| compound | space group | system | functional | work function Φ [eV] | experimental value |
|---|---|---|---|---|---|
| Y4In2O | P21/m | (010) face | r²SCAN+rVV10 | 2.8 | - |
| Ni12Pt3Al | P4/mmm | (114) face | r²SCAN | 4.9 | - |
| Pd8Au2Hg | C2/m | (40-3) face | r²SCAN | 5.1 | - |
| hcp Cd | P63/mmc | (0001) surface | r²SCAN+rVV10 | 4.0 | Cd (P63/mmc): work function 4.1 eV (value at 0 K) |
| Mo2Si | I4/mcm | (103) surface | r²SCAN | 4.3 | - |
| GaRuO4 | I41md | (100) surface | r²SCAN | 6.8 | - |
| Ti3C2 | P-3m1 | (01-12) face | r²SCAN | 3.8 | - |
| Ta4GeB | P4/nbm | (211) face | r²SCAN | 4.5 | - |
| Th2Cu2Sn | Cmmm | (041) face | r²SCAN | 3.4 | - |
| BaRh2P2 | I4/mmm | (001) surface | r²SCAN | 1.6 | - |
| Pt4Ag | R-3m | (01-15) face | r²SCAN | 5.4 | - |
| diruthenium phosphide (Ru2P) | Pnma | (001) face | r²SCAN | 4.6 | - |
| PmIrSi2 | Cmcm | (111) surface | r²SCAN | 4.2 | - |
| alpha-Ti | P63/mmc | (0001) surface | r²SCAN | 4.5 | work function 4.45 eV (hcp, (0001) face) |
| HoSc2Fe9 | R-3m | (01-12) face | r²SCAN | 3.8 | - |
| ScMo | Fd-3m | (111) face | r²SCAN | 2.8 | - |
| Hf5O2 | C2/c | (112) face | r²SCAN | 3.8 | - |
| MgTa3Os4 | I4/mmm | (314) face | r²SCAN | 4.1 | - |
| Y3CuGe2 | Pnma | (101) face | r²SCAN+rVV10 | 3.0 | - |
| La6Co2Ag | Immm | (110) face, without spin polarization | r²SCAN | 2.9 | - |
| Fe5Ga3Ge2 | P21 | (100) face | r²SCAN | 4.3 | - |
| V3Cr2 | I4/mmm | (107) face | r²SCAN | 4.2 | - |
| Ti2Ge3Si | Pmma | (001) face | r²SCAN | 4.2 | - |
| Sc3Mg2Os | P-3m1 | (0001) face | r²SCAN | 3.6 | - |
| LaSn2 | Cmmm | (151) surface | r²SCAN | 3.3 | - |
| Zr3Sb | I-4 | (110) face | r²SCAN | 3.4 | - |
| Ni4Pb3Sn | Pmmn | (001) face, without spin polarization | r²SCAN | 4.1 | - |
| Y3Cu2Al7 | R-3m | (11-26) face | r²SCAN | 3.8 | - |
| PrNi5Sn | P63/mmc | (0001) face | r²SCAN | 3.0 | - |
| Pd3Pb2S2 | R-3m | (0001) face | RPBE | 4.3 | - |
| Fe3ZnSb8 | P2/m | (110) face | r²SCAN | 4.7 | - |
| tetratin triphosphide (Sn4P3) | R-3m | (10-17) face | r²SCAN | 4.2 | - |